Calculated properties

At the r2SCAN+rVV10 level, a C atom (in COS; bonded to O and S, and to O of the surface) of reacted COS (turned into CHO2S (with OH from the slab, on Hf)) on hydroxylated m-HfO2(-111) with terminal and bridging OH coverages of 2.3 and 2.3 nm⁻² (θ = 0.76 nm⁻²) (remark: other products may be lower) shows a C–O bond length of 1.25 Å, a C–S bond length of 1.71 Å, a distance from adsorbate C to the bonded surface O atom of 1.33 Å and a perpendicular height above the outermost heavy atom of the adsorbate-free substrate of 1.0 Å.